DFT results

Crystal, Case, Method, Remark, Result
perovskite SrTiO3 with 3 Ba for Sr in 4 formula units, "lowest arrangement found, (001) film at -3% biaxial strain, space group P4mm, pseudocubic axes a ≤ b", LDA, "not checked against measurements; for one orientation of the dopants; the cell is polar, so this may be a frozen ferroelectric's response; omits the quantum motion that keeps real SrTiO3 non-polar; includes local shifts around the defects", P_ion (formal charges) 29.6 μC cm⁻²
amorphous 10:1:1 indium-gallium-zinc oxide, "O atom (bonded to 4 In; 3.38 Å from the defect) at interstitial H (charge +1; as a hydroxyl; nearest metals In at 2.5 Å, In at 2.6 Å, In at 2.7 Å, In at 2.9 Å and In at 3.1 Å)", r2SCAN, such values missed their lab check; a learned potential made the glass; includes a lasting rearrangement of the glass, ¹⁷O NMR quadrupolar coupling parameter C_Q 0.95 MHz; ηQ 0.61